{"compound": "cubic GaAs", "system": "Au on the Ga site, charge 0, spin 1, about C3v symmetry, nucleus: As with 4 Ga at 2.45 to 2.47 Å, 6.19 Å from the atom with the most spin, mean of 6 alike", "method": "hybrid DFT (HSE06)", "remark": "the ground state is unsure; sensitive to the k-mesh; rough, as it's sensitive to the k-mesh; the sign means little, as η is near 1", "quadrupole coupling constant e²qQ/h of ⁷⁵As [MHz]": 10.6, "asymmetry parameter of the electric-field-gradient (EFG) tensor": 0.92}